Computed values

r²SCAN+rVV10 gives RbK2ScI6 (R3) a nearest neighbours (Sc–I) of 2.90 Å, a nearest neighbours (K–I) of 3.43 Å and a nearest neighbours (Rb–I) of 3.49 Å.
r2SCAN predicts that Zn6RhNi5 (Cmmm, #65) has a plasma frequency of 4.97 eV, a rms Fermi velocity of 5.50 ×10⁵ m/s, a resistivity times mean free path of 12.5 ×10⁻¹⁶ Ω m², a lowest plasma frequency of 4.88 eV, a highest plasma frequency of 5.03 eV and a resistivity times mean free path along best axis of 11.5 ×10⁻¹⁶ Ω m².
r²SCAN + SOC predicts that Ca4ZnO5 (I4) has a r2SCAN gap with the coupling of 3.88 eV.
r2SCAN predicts that RuNbTi4 (C2/m, #12) has a quadrupole coupling size (Ru) of 56.3 MHz and a highest NQR line (Ru) of 16.0 MHz.
r²SCAN+rVV10 gives C12H24Cl2CuMn2N4O8 (P-1, #2) an other spins edge below the valence band top of 0.00 eV and an other spins edge above the conduction band bottom of 1.79 eV.
r2SCAN gives Rh5Ti2Ge (Pbam, #55) an absorption of a small sphere in water (400 to 700 nm) of 6.3 μm²/μm³ and an absorption of a small sphere in water (700 to 1350 nm) of 2.9 μm²/μm³.
r2SCAN predicts that FeMgY2C (P4/mmm, #123) has a field gradient Vzz (Y) of -16.0 ×10²¹ V/m², a field gradient's asymmetry (Y) of 0.34, a field gradient Vzz (Mg) of -0.62 ×10²¹ V/m², a field gradient's asymmetry (Mg) of 0.00, a quadrupole coupling size (Mg) of 3.00 MHz and a highest NQR line (Mg) of 0.901 MHz.
r2SCAN predicts that Al11Nb4Ti9 (Cmmm, #65) has a volume of 16.5 Å³/atom.
r²SCAN+rVV10 predicts that LaTlCs2O4 (I-4, #82) has a mean electron mass of 0.65 m_e.
r2SCAN gives ZnAg (Cm, #8) a nearest neighbours (Zn–Zn) of 2.67 Å and a nearest neighbours (Ag–Zn) of 2.69 Å.
r²SCAN+U predicts that Mn2Y2RaO7 (I4/mmm, #139) has a magnetisation of 0.61 T and a spin polarisation at Fermi level of 100 %.
r²SCAN+rVV10 predicts that C12H14N2O5 (P-1) has an electron mass (at 2° from [110]) of 3.8 m_e and an electron mass (at 6° from [1−10]) of 46 m_e.
r2SCAN predicts that Cu15Zn4Ge (P4/mmm) has a field gradient Vzz (Ge) of 0.70 ×10²¹ V/m², a field gradient's asymmetry (Ge) of 0.00, a quadrupole coupling size (Ge) of 3.30 MHz and a highest NQR line (Ge) of 0.550 MHz.
r2SCAN predicts that Y3Pt2AuIn3 (P-62m) has a bulk modulus of 104 GPa.
r2SCAN predicts that Cr4VTa (F-43m, #216) has a unscreened plasma energy of free electrons of 3.95 eV, a lowest plasmon of 10.42 eV, a sunlight absorbed by an opaque piece of 37 %, a daylight through a 10 nm film of 8 % and a mean interband ε2 from 800 to 2500 nm of 36.
r2SCAN gives Sc2Co2Si (Immm) an interband ε2 (3 eV) of 14 and an interband ε2 (5 eV) of 8.1.
r2SCAN predicts that Rh6YAs4 (P-6m2, #187) has a nearest neighbours (Rh–As) of 2.41 Å and a nearest neighbours (Y–As) of 3.03 Å.
r²SCAN+rVV10 gives CsTe4Se2 (P1, #1) a mean Bader charge (Cs) of 0.79 e, a mean Bader charge (Te) of 0.08 e and a mean Bader charge (Se) of -0.55 e.
r²SCAN+rVV10 predicts that PrCe2K3S6 (C2/m, #12) has a nearest neighbours (Ce–S) of 2.87 Å, a nearest neighbours (Pr–S) of 2.88 Å and a nearest neighbours (K–S) of 3.21 Å.
r2SCAN predicts that Ba3B2N4 (Immm) has an energy above hull of 28 meV/atom, a cohesive energy of 5.38 eV/atom and a density of 4.77 g/cm³.
r2SCAN gives Ca2AuZn4Si3 (P-4m2) a states at the Fermi level of 0.23 per eV per atom.
r²SCAN+U predicts that ordered Sr0.5Ca0.5VO3 (Pmc21, #26) has an electron mass (along c) of 0.61 m_e, an electron mass (along b) of 0.68 m_e and an electron mass (along a) of 5.6 m_e.
r2SCAN predicts that RhNi2B (Cmcm, #63) has a volume of 10.1 Å³/atom.
r2SCAN predicts that Ga7AuSr2 (P4mm, #99) has a width of hyperbolic range of 0.00 eV and a mean interband ε2 from 800 to 2500 nm of 26.